First-principles data

| Formula | Case | Method | Remark | Energy barrier with respect to the adsorbed state [eV] | Energy of the transition state with respect to the separated reactants [eV] |
|---|---|---|---|---|---|
| amorphous HfO2 surface with an OH density of 6.7 nm⁻² | reaction C8H11O2Si* + H2O → C8H12O3Si + H* at a full inhibitor layer of trimethoxy(phenyl)silane (bound by SiPh(OMe)3 + H* → SiC8H11O2* + CH4O; 2.5 per nm²), lateral cell area: 1.19 nm² | r2SCAN+rVV10 | this method missed its lab check on layers' densities and losses; a higher saddle may lie on the way; one patch of a glass that a learned potential made | 1.63 | 0.82 |